| Formula | Case | Theory | Remark | Result |
|---|---|---|---|---|
| amorphous In-Ga-Zn oxide (In:Ga:Zn = 1:1:2) | O atom (bonded to 1 Ga and 2 Zn; 3.20 Å from the defect) at an O vacancy (charge 0; the missing O was bonded to 1 In, 1 Ga and 2 Zn; nearest metals Ga at 1.7 Å, Zn at 1.7 Å, In at 1.8 Å, Zn at 2.3 Å and In at 3.4 Å) | r2SCAN | such values missed their lab check; a learned potential made the glass | ¹⁷O quadrupolar coupling constant C_Q 4.26 MHz; η (EFG) 0.74 |
| hydroxylated wurtzite ZnO(0001) (5.6 bridging OH/nm²) | surface Zn atom (bonded to 4 O; 1.3 Å below the adsorbate-free surface's top heavy atom; one of 2 alike) beside the adsorbed product of the step O-ZnEt* + O3 → O-Zn(OOOEt)* (earlier: ZnEt2 binds at O-H and loses Et as C2H6), surface coverage 0.92 nm⁻² | r²SCAN ΔSCF on r²SCAN+rVV10 geometries | its lab check passed, but had no case like this; the slab has an unscreened polarization field; the slab's own field lowers the top's lines by roughly 0.2 eV against the substrate's; the product may have lower forms | Zn 2p3/2 chemical shift referenced to the substrate's own Zn 2p3/2 line 0.37 eV; initial-state term of ΔEB(Zn 2p3/2) relative to the substrate line 0.27 eV |
| a-InGaZnO4 cooled at a rate of 3 × 10¹² K/s | O atom (bonded to 1 In and 2 Ga; 2.71 Å from the defect) at interstitial H (charge -1; as H on metal; nearest metals In at 1.8 Å, Ga at 2.1 Å, Ga at 2.6 Å, Ga at 2.8 Å and Ga at 2.8 Å) | r2SCAN | such values missed their lab check; a learned potential made the glass; usually not the lowest form at this charge; includes a lasting rearrangement of the glass | ¹⁷O quadrupolar coupling constant C_Q 5.32 MHz; η (EFG) 0.35 |
| single Zn interstitial in densified amorphous SiO2 | charge 0 e, most stable site in each amorphous cell, cell-averaged | r2SCAN | not checked against measurements; the glass is a bond-switching model | solution energy with respect to elemental bulk Zn 1.55 eV; E_sol vs. isolated Zn atom 0.07 eV |
| gas-phase reaction InH2(OSiMe3) → InH + SiMe3(OH) | - | ωB97M(2)//PBE0-D3(BJ) | not checked against measurements | ΔH^‡(298 K), single step 190.1 kJ mol⁻¹ |
| wurtzite AlN with Y on 33.3% of the cation sites | (0001) film at -3% biaxial strain, one quasi-random Al32Y16N48 cell | LDA | not checked against measurements | a 3.225 Å; unit-cell parameter c 5.284 Å |
| a-SiCN:H with 39 at.% H (modeled as Si36N22C28H54) | one CO molecule, at one cell's bottleneck, in a ring of 12 Si, 5 C and 7 N atoms, centred 1.38 Å from the nearest atom of the undisturbed glass, closest contact C to H 2.02 Å | r²SCAN on r²SCAN+rVV10 geometries | not checked against measurements; the glass is a bond-switching model; for the intact gas, which may also react with the glass | permeation activation energy EP (maximum along the most favorable pathway through the glass, measured from the free gas) 1.56 eV; diffusion barrier (highest point on the lowest-barrier path through the glass, relative to the lowest-energy site) 1.71 eV |
| gas-phase dissociative electron attachment e⁻ + HfEt(NMe2) → Hf(NMe2) + C2H5⁻ | - | CCSD(T)//ωB97X-D3(BJ) | not checked against measurements; the spin-orbit correction may lower a closed shell slightly too much | thermodynamic threshold energy at 0 K 3.08 eV |
| a-Al2O3 (7.2 OH/nm²) | band of the bend of OH bonded to Al (mixed with the Al-O stretch of OH bonded to Al; the higher in wavenumber of 2 such; 2 modes per cell), simulation cell of 1.1 nm² | PBEsol | not checked against measurements; one small patch, and a learned potential made the glass; rough, from few k-points | IIR per cell (in-plane, x + y) 140 km/mol |
| bare C54-TiSi2(001) | C atom (bonded to 2 C and N; one of 2 alike) of intact adsorbed benzotriazole, coverage 0.64 per nm² | RPBE ΔSCF on r²SCAN+rVV10 geometries | not checked against measurements; the thin slab distorts; the surface is metastable, as it has a lower form | core-level C 1s binding-energy shift (relative to C bonded to N and 2 C in gaseous benzotriazole, 1.38, 1.40 and 1.41 Å from its heavy neighbours, after adding the adsorbate-free surface's work function) -1.76 eV |
| SiO2 on Si(001) (model 2) | Si dangling bond (backed by three Si, a model of the Pb1 centre) near the interface, 1.1 Å into the Si from interface 2, total charge 0, reaction: Si• + H2 → Si-H + H | r²SCAN+rVV10 | one path at one site in one model; the released atom ends up bonded, not free; the same calculation in HSE06 missed its lab check | forward activation energy 0.98 eV; barrier height for the reverse reaction 0.59 eV; reaction energy 0.39 eV |
| bare W(110) slab | reaction Ru(tmm)(CO)3 → C7H5O3Ru* + H* (by C-H scission; Ru(tmm)(CO)3 = tricarbonyl(trimethylenemethane)ruthenium) at a full inhibitor layer of butylphosphonic acid (bound by BuPO3H2 → PC4H10O3* + ½ H2; 5.4 per nm²), supercell area of 1.48 nm² | r²SCAN+rVV10 | not checked against measurements; from a constrained structure, not a true saddle; the inhibitors move aside, over an unknown barrier | transition-state energy relative to the separated reactants 4.51 eV; activation energy from the adsorbed state 4.99 eV; increase in TS energy caused by the inhibitor, relative to the uninhibited surface, each at its best site 10.29 eV |
| bare TiN(100) versus amorphous Si3N4 with 4.3 NH2 and 4.3 NH per nm² | initial uptake of (1-ethyl-1,4-cyclohexadiene)(ethylbenzene)ruthenium after the inhibitor bis(dimethylamino)dimethylsilane (100 Pa; a layer with a one-molecule gap in each cell wherever it stays), precursor at 10 Pa | transition-state theory on rev-vdW-DF2//r²SCAN+rVV10 (no better than guessing on published processes) | this method missed its lab check on sticking probabilities; first steps on ideal surfaces, not a film's selectivity; one patch of a glass that a learned potential made; the limits are for a further step that takes 1 s or no time; the slab has a lower form; this approach missed its lab check on selectivity; uptake on Si3N4 is rough; uptake on TiN(100) is rough | lower limit of log10 of the uptake rate on TiN(100) over that on Si3N4 at 150 °C 5.5; lower limit of log10 of the uptake rate on TiN(100) over that on Si3N4 at 250 °C 4.7; lower limit of log10 of the uptake rate on TiN(100) over that on Si3N4 at 350 °C 4.2; upper limit of lg(R_TiN(100)/R_Si3N4) at T = 150 °C 11.6; upper limit of lg(R_TiN(100)/R_Si3N4) at T = 250 °C 8.9; upper limit of lg(R_TiN(100)/R_Si3N4) at T = 350 °C 7.2 |
| CH2CNH* → CH2CN* + H* on the Al-terminated RuAl(100) surface | - | optB88-vdW//rev-vdW-DF2 | the same calculation in rev-vdW-DF2 missed its lab check | barrier height from the adsorbed reactant to the transition state 1.58 eV; TS energy vs. gas-phase reactant -0.95 eV |
| bare Mo(110) slab | reaction Ru(tmm)(CO)3 → C7H5O3Ru* + H* (by C-H scission; Ru(tmm)(CO)3 = tricarbonyl(trimethylenemethane)ruthenium) at a full inhibitor layer of acetylacetone (enol) (bound by Hacac → C5H7O2* + ½ H2; 3.3 per nm²), less one molecule per cell,, 1.54 nm² surface unit cell, gas-phase pressure of 10 Pa | transition-state theory on r²SCAN+rVV10 | not checked against measurements; assumes that the H is carried off; with estimated vibrations | common logarithm of the net per-site reaction rate in s⁻¹ at 150 °C, competition from other reactions ignored -2.3; common logarithm of the net per-site reaction rate in s⁻¹ at 250 °C, competition from other reactions ignored -2.5; common logarithm of the net per-site reaction rate in s⁻¹ at 350 °C, competition from other reactions ignored -2.5 |
| bare Ru(0001) | reaction Ru(dmbd)(CO)3 → C9H9O3Ru* + H* (by C-H scission; Ru(dmbd)(CO)3 = tricarbonyl(2,3-dimethylbutadiene)ruthenium) at a full inhibitor layer of ethanol (bound by EtOH → C2H5O* + ½ H2; 5.7 per nm²), 1.57 nm² cell | r²SCAN+rVV10 | an unconfirmed saddle; the inhibitors move aside, over an unknown barrier | transition-state C–H distance (reacting atoms) 1.64 Å; transition-state H–Ru distance (reacting atoms) 2.17 Å; transition-state C–Ru distance (reacting atoms) 2.29 Å |